Calculated properties

| crystal | symmetry | case | method | remark | ²⁹Si A-tensor principal component of least magnitude [MHz] | ²⁹Si A-tensor principal component of second-largest magnitude [MHz] | ²⁹Si principal hyperfine coupling constant of largest magnitude [MHz] |
|---|---|---|---|---|---|---|---|
| 4H-SiC | P63mc | As on Si's site next to vanadium (V, which isn't a vacancy) on Si's site, 4H polytype, charge 0, spin 1, on the hexagonal site of Si and the quasi-cubic site of Si, about Cs symmetry, nucleus: Si with 4 C at 1.85 to 1.91 Å, 3.01 Å from the atom with the most spin | hybrid DFT (HSE06) | the isotropic part lacks core polarization | -16.8 | -17.2 | -20.0 |
| β-Si3N4 | P63/m | Mg on Si's site next to Si on N's site, charge -2, spin 1/2, on the N site with 3 Si at a mean 1.74 Å, about Cs symmetry, nucleus: Si with 3 N at 1.76 to 1.78 Å and 1 Si at 2.21 Å, 2.21 Å from the atom with the most spin, mean of 2 alike | hybrid DFT (HSE06) | the isotropic part lacks core polarization | 17.0 | 23.5 | 25.8 |
| HfSiO4 | I41/amd | La on Hf's site next to P on Si's site, charge -1, spin 1/2, about C1 symmetry, nucleus: Si with 4 O at 1.62 to 1.63 Å, 3.29 Å from the atom with the most spin | hybrid DFT (HSE06) | this charge is never the stable one; the isotropic part lacks core polarization | 0.98 | 2.94 | 3.04 |
| diamond cubic silicon | - | Se on a lattice site neighboring N on a lattice site, charge 0, spin 1/2, about C3v symmetry, nucleus: Si with 3 Si at 2.33 to 2.35 Å and 1 Se at 2.42 Å, with the most spin, mean of 3 alike | hybrid DFT (HSE06) | the cell is far too small for this state; sensitive to the k-mesh; the isotropic part lacks core polarization | -6.20 | -6.27 | -24.1 |